Formula  Case  Method  In–P distance to the leaving group [angstrom]  Magnitude of the imaginary frequency ν‡ [1/cm]
fifth transition state in the aqueous oxidation of the In-P bond of In(OH)2(H2O)-PH2 (a cluster model of InP) by H2O2  3 further explicit waters, etchant at 1 mol/L, multistep oxidation; at this point: In-P breaks  B3LYP-D4/C-PCM  3.391  65